Calculated properties

compound	case	method	remark	ΔE_ads, reactive, from the gas phase (exothermic < 0) [eV]
Pt(MeCp)Me3 adsorbed on bare GaN(10-10)	coverage 1.01 per nm², reacted: split into PtC8H13 (on Ga and N) and CH3 (on Ga), 4 Pt-C bonds opened	rev-vdW-DF2//r2SCAN+rVV10	not checked against measurements; other products may be lower	-2.33
trisilylamine adsorbed on hydroxylated wurtzite ZnO(0001), with 5.6 bridging OH per nm²	coverage 0.92 per nm², reacted: split into Si3NH8 (on O and Zn) and H (on Zn), 2 Si-H bonds opened and 1 Si-H bond formed	rev-vdW-DF2//r2SCAN+rVV10	not checked against measurements; the slab has an unscreened polarization field; other products may be lower	-2.16
ZrCl4 adsorbed on bare W-terminated WC(0001)	coverage 1.14 per nm², reacted: split into ZrCl2 (on W) and 2 × Cl (on W), 2 Zr-Cl bonds opened	vdW-DF2	the same calculation in r2SCAN+rVV10 missed its lab check; other products may be lower	-1.53
GaMe3 adsorbed on AlN(0001), with three F for every four top Al atoms	coverage 1.00 per nm², reacted: split into GaC2H6 (on Al and F) and CH3 (on Al), 1 Ga-C bond opened	r2SCAN+rVV10	not checked against measurements; the slab has an unscreened polarization field; other products may be lower	-2.99
ruthenocene on clean Ni(111)	coverage 1.20 per nm², reacted: split into RuC5H5 (on Ni) and C5H5 (on Ni), 5 Ru-C bonds opened	r2SCAN+rVV10	this method missed its lab check; other products may be lower	-1.93
B2H6 adsorbed on bare β-Si3N4(0001)	coverage 0.67 per nm², reacted: split into B2H5 (on N and Si) and H (on Si), 2 B-H bonds opened	RPBE-D3//r2SCAN+rVV10	not checked against measurements; the surface is metastable, as it has a lower form; other products may be lower	-3.69
InMe3 adsorbed on Pt(111), with a quarter layer of O in fcc hollows (2×2)	coverage 0.94 per nm², reacted: split into InCH3 (on O and Pt), CH3 (on Pt) and CH3 (on O), 2 In-C bonds opened	vdW-DF2	not checked against measurements; other products may be lower	-3.17
ClF3 on Ge(100)-(2×1) where every dimer carries one OH on one atom and one H on the other, the OH always on the same side of the row	coverage 0.78 per nm², reacted: split into FCl (unbound) and 2 × F (on Ge), 2 Cl-F bonds opened	ωB97M-V//r2SCAN+rVV10	not checked against measurements; other products may be lower	-5.62
CF2 on the α-Al2O3(0001) facet, hydroxylated with 5.1 terminal and 5.1 bridging OH per nm²	coverage 0.73 per nm², reacted: CHF2 (with H from the surface, on O)	RPBE-D3//r2SCAN+rVV10	not checked against measurements; other products may be lower	-2.82
AsH3 adsorbed on hydroxylated bixbyite In2O3(111), with 3.4 bridging OH per nm²	coverage 0.56 per nm², reacted: split into AsH2 (on O) and H (on O), 1 As-H bond opened	RPBE-D3//r2SCAN+rVV10	not checked against measurements; electrons probably enter the slab's conduction band, so it's sensitive to the cell and method; other products may be lower	-0.63
Hf(NMe2)4 adsorbed on bare diamond(100), with symmetric dimers (2×1)	coverage 0.99 per nm², reacted: split into HfC8H23N4 (on C) and H (on C), 1 C-H bond opened	ωB97M-V//r2SCAN+rVV10	the same calculation in r2SCAN+rVV10 missed its lab check; other products may be lower	-6.99
SiH2I2 adsorbed on fluorinated rutile TiO2(110), with 5.2 terminal F and 5.2 bridging F per nm²	coverage 0.87 per nm², reacted: split into SiHF2I (with F2 from the surface, unbound) and HI (unbound), 1 Si-H and 1 I-Si bonds opened and 1 I-H bond formed	rev-vdW-DF2//r2SCAN+rVV10	not checked against measurements; electrons probably enter the slab's conduction band, so it's sensitive to the cell and method; depends on the slab's thickness; the surface is metastable, as it has a lower form; other products may be lower	-1.91
InMe3 adsorbed on α-cristobalite SiO2(101) with 4.9 OCH3 per nm²	coverage 0.61 per nm², reacted: split into InC2H6 (on O) and C2H6 (with CH3 from the surface, unbound), 1 In-C bond opened	HSE06-D3//r2SCAN+rVV10	not checked against measurements; other products may be lower	-2.26
ZnEt2 adsorbed on GaAs(100)-(2×2), ending in As-S pairs	coverage 0.78 per nm², reacted: split into ZnC2H5 (on As and S) and C2H5 (on As), 1 Zn-C bond opened	RPBE-D3//r2SCAN+rVV10	not checked against measurements; other products may be lower	-1.99
CF2/W2N(001) (clean surface, tetragonal β-Mo2N-type phase)	coverage 0.68 per nm², reacted: split into CF (on W) and F (on W), 1 C-F bond opened	rev-vdW-DF2	the same calculation in r2SCAN+rVV10 missed its lab check; the surface is metastable, as it has a lower form; other products may be lower	-4.98
SiH2Cl2 adsorbed on bare Si(111), with adatoms and rest atoms (2×2)	coverage 0.65 per nm², reacted: split into SiH2Cl (on Si) and Cl (on Si), 1 Si-Cl bond opened	rev-vdW-DF2//r2SCAN+rVV10	the same calculation in r2SCAN+rVV10 missed its lab check; other products may be lower	-1.94
ClF3 adsorbed on bare hexagonal La2O3(0001)	coverage 0.83 per nm², reacted: split into FCl (on La) and 2 × F (on La), 2 Cl-F bonds opened	r2SCAN+rVV10	not checked against measurements; other products may be lower	-4.46
adsorbed MoF6 on a bare monoclinic HfO2 (001) surface	coverage 0.95 per nm², reacted: split into MoF4 (on Hf and O) and 2 × F (on Hf), 2 Mo-F bonds opened	RPBE-D3//r2SCAN+rVV10	not checked against measurements; the surface is metastable, as it has a lower form; other products may be lower	-4.16
Zr(NMe2)4 adsorbed on fluorinated rutile SnO2(110), with 4.7 terminal F and 4.7 bridging F per nm²	coverage 0.78 per nm², reacted: its Zr on 2 F, rearranged, and in the adsorbate 1 N-N bond formed	rev-vdW-DF2//r2SCAN+rVV10	not checked against measurements; electrons probably enter the slab's conduction band, so it's sensitive to the cell and method; depends on the slab's thickness; other products may be lower	-4.01
SiHMe3 adsorbed on hydroxylated bixbyite Y2O3(111), with 3.1 bridging OH per nm²	coverage 0.52 per nm², reacted: split into SiC3H9 (on O) and H (on Y), 1 Si-H bond opened	HSE06-D3//r2SCAN+rVV10	not checked against measurements; other products may be lower	-1.49
SiH2Cl2 on the bare RuO2(110) surface	coverage 0.85 per nm², reacted: split into SiHCl (on O and Ru), H (on O) and Cl (on Ru), 1 Si-H and 1 Si-Cl bonds opened	r2SCAN+rVV10	this method missed its lab check; the slab's magnetism is unchecked; the slab's magnetism is probably much exaggerated; other products may be lower	-4.01
F2 adsorbed on bare Ti-terminated TiN(111)	coverage 1.08 per nm², reacted: split into 2 × F (on Ti), 1 F-F bond opened	RPBE	the same calculation in r2SCAN+rVV10 missed its lab check; the slab's magnetism is unchecked	-9.99
SiH2Cl2 on the bare (11-20) face of 4H-SiC	coverage 0.93 per nm², reacted: split into SiH2Cl (on C and Si) and Cl (on Si), 1 Si-Cl bond opened	HSE06-D3//r2SCAN+rVV10	the same calculation in r2SCAN+rVV10 missed its lab check; other products may be lower	-3.66
OH adsorbed on a free monolayer of MoSe2	coverage 0.66 per nm², reacted: split into O (on Mo) and SeH (with Se from the surface, unbound), 1 O-H bond opened	ωB97M-V//r2SCAN+rVV10	not checked against measurements; other products may be lower	-0.27
Cl2 adsorbed on the bare (111) facet of Pd	coverage 0.95 per nm², reacted: split into 2 × Cl (on Pd), 1 Cl-Cl bond opened	RPBE	the same calculation in r2SCAN+rVV10 missed its lab check	-2.78
O3 on the bare InAs(110) surface	coverage 0.64 per nm², reacted: split into O2 (on As and In) and O (on As and In), 1 O-O bond opened	rev-vdW-DF2//r2SCAN+rVV10	the same calculation in r2SCAN+rVV10 missed its lab check; other products may be lower	-4.15
diethylzinc (DEZ) adsorbed on a bare Ru(10-10) slab	coverage 1.09 per nm², reacted: split into ZnC2H5 (on Ru) and C2H5 (on Ru), 1 Zn-C bond opened	rev-vdW-DF2	the same calculation in r2SCAN+rVV10 missed its lab check; other products may be lower	-3.07